compound  space group  system  theory  DOS within ~0.2 eV of E$_F$ [states/eV per atom]
tetragonal Ba$_2$Ag$_4$Sn$_3$Pb  P$\bar{4}$m2  -  GAM  0.696
trigonal BaPbAu$_2$As$_2$  P$\bar{3}$m1  (11$\bar{2}$0) plane strained biaxially by -0.8%  MVS  0.119